Q: What does PET-OMat-S (machine-learned potential) give for a neutral Co vacancy (next to 4 Co, 4 Ir and 4 Ru) in TaRu3IrCo3 [P-4m2] (32-atom cell, from the pure elements)?
A: The formation energy is 1.85 eV.

Task: estimate the r²SCAN+SOC result for a neutral missing Pd atom (next to 2 Bi, 8 Pd and 2 Ti) in TiPd6Bi [P4/mmm, #123] (32-atom cell, from the pure elements) (remark: doubtful: it includes the strain energy of another functional's geometry).
Answer: formation energy 1.36 eV

Q: What does MACE-MPA-0+D3(BJ) (machine-learned potential) give for a neutral Hg vacancy in Rb2PdHg2Cl8 [C2/m] (26-atom cell, from the pure elements)?
A: The formation energy is 1.55 eV.

Task: estimate the DFT (PBEsol) result for a neutral Hf-on-Rh antisite (site 1 of 2) in HfNbRh6 [P4/mmm, #123] (32-atom cell, from the pure elements).
Answer: formation energy 0.44 eV

Task: estimate the DFT (PBEsol) result for a neutral Pt vacancy (site 4 of 5) in NbMoPt14 [P4/mmm] (32-atom cell, from the pure elements).
Answer: formation energy 1.54 eV

Q: What does SCAN give for a neutral missing Cl atom (site 2 of 2) in KNa2LaCl6 [R3, #146] (30-atom cell, from the pure elements) (remark: doubtful: it includes the strain energy of another functional's geometry)?
A: The formation energy is 4.67 eV.

Q: What does DFT-LDA give for a neutral Ge interstitial in BaMg4Ge3 [P4/mmm] (32-atom cell, from the pure elements) (remark: doubtful: it includes the strain energy of another functional's geometry)?
A: The formation energy is 0.75 eV.

Q: What does DFT (PBEsol) give for a neutral In-on-Sc antisite (site 3 of 6) in YSc6InN8 [R3m] (48-atom cell, from the pure elements)?
A: The formation energy is 4.72 eV.

Task: estimate the r²SCAN+SOC result for a neutral missing Au atom in La2PtAuZn4 [Amm2, #38] (32-atom cell, from the pure elements) (remark: doubtful: it includes the strain energy of another functional's geometry).
Answer: formation energy 1.78 eV

Task: estimate the DFT-LDA result for a neutral missing F atom (site 1 of 2) in CsRb2BiF6 [R3, #146] (40-atom cell, from the pure elements) (remark: doubtful: it includes the strain energy of another functional's geometry).
Answer: formation energy 5.16 eV

Q: What does r2SCAN meta-GGA give for a neutral Te self-interstitial in K2SnTeO6 [R3, #146] (30-atom cell, from the pure elements)?
A: The formation energy is 4.17 eV.

Task: estimate the PET-OMat-S (machine-learned potential) result for neutral interstitial N in CaAu2Zn5 [Immm, #71] (24-atom cell, from the pure elements) (remark: doubtful).
Answer: formation energy 0.77 eV

Q: What does PET-OMAD-S (machine-learned potential) give for a neutral missing Cd atom (next to 2 Se and 2 Te) in Cd2HgSeTe2 [Cm, #8] (36-atom cell, from the pure elements)?
A: The formation energy is 2.13 eV.

Q: What does PET-MAD-S 1.6 (machine-learned potential) give for a neutral P-on-In antisite in ordered In0.25Ga0.75P [P-4m2, #115] (32-atom cell, from the pure elements)?
A: The formation energy is 2.24 eV.

Q: What does MACE-MPA-0 (machine-learned potential) give for a neutral Ba self-interstitial in Ba2Sr7 [P-3m1, #164] (36-atom cell, Ba-rich)?
A: The formation energy is 1.58 eV.

Q: What does vdW-DF-cx give for a neutral missing O atom (site 7 of 8) in ordered Mg0.875Zn0.125O [Cm, #8] (32-atom cell, from the pure elements) (remark: doubtful: it includes the strain energy of another functional's geometry)?
A: The formation energy is 6.38 eV.

Task: estimate the PET-MAD-S 1.6+D3(BJ) (machine-learned potential) result for a neutral missing I atom in silver tetraiodocadmate (Ag2CdI4) [I-42m, #121] (35-atom cell, from the pure elements).
Answer: formation energy 2.80 eV

Q: What does DFT (PBEsol) give for a neutral missing F atom (3-fold site) in CsRbHgF6 [P3m1, #156] (27-atom cell, from the pure elements) (remark: doubtful: the cells may differ in a second way, such as a distortion that only some of them made, so their differences needn't come from the stated change)?
A: The formation energy is 0.43 eV.

Task: estimate the HSE06 hybrid DFT result for a neutral missing Sn atom in thallium trichlorostannate (TlSnCl3) [R-3, #148] (30-atom cell, from the pure elements) (remark: doubtful: it includes the strain energy of another functional's geometry).
Answer: formation energy 0.73 eV

Task: estimate the SevenNet-l3i5 (machine-learned potential) result for a neutral missing Au atom (4-fold site) in Au4GeP10 [R3m, #160] (30-atom cell, from the pure elements).
Answer: formation energy 0.55 eV

Task: estimate the MACE-MPA-0+D3(BJ) (machine-learned potential) result for a neutral missing Y atom (site 1 of 2) in YScN2 [C2/m, #12] (32-atom cell, from the pure elements).
Answer: formation energy 7.93 eV

Task: estimate the rVV10 result for a neutral missing Zr atom (site 4 of 4) in ordered Hf0.2Zr0.8Se1.4Te0.6 [P3m1, #156] (45-atom cell, from the pure elements).
Answer: formation energy 6.72 eV

Task: estimate the MACE-MPA-0+D3(BJ) (machine-learned potential) result for a neutral missing Cd atom (site 3 of 5) in Cd5ZnS2Se4 [Cm, #8] (36-atom cell, from the pure elements).
Answer: formation energy 2.34 eV

Task: estimate the r²SCAN+rVV10 result for a neutral Co-on-Ir antisite in Sc2IrCo [Fm-3m, #225] (32-atom cell, from the pure elements).
Answer: formation energy 1.84 eV